First-principles data

A Cl atom (bonded to 2 La of the surface; accepting 2 H bonds from O) of reacted HCl (split into Cl (on La) and H (on O)) on hydroxylated hexagonal La2O3(0001), with 10.0 OH per nm² (coverage 0.83 per nm²) was studied in r2SCAN+rVV10 (remark: one of several forms of this termination; the surface is metastable, as it has a lower form; other products may be lower), where its shortest Cl–La bond length to the surface equals 3.13 Å, its longest Cl–La bond length to the surface equals 3.25 Å, its shortest d(H···A) of the accepted O–H···A hydrogen bonds equals 2.32 Å and its height above the topmost non-hydrogen atom of the adsorbate-free surface equals 0.8 Å.